Simulation summary

- LiSnS2 (space group #166), neutral Li interstitial, 28 atoms/cell: r2SCAN meta-GGA (remark: doubtful: the cells may differ in a second way, such as a distortion that only some of them made, so their differences needn't come from the stated change) density of states N(E) averaged over approximately EF ± 0.4 eV 0.149 states/eV per atom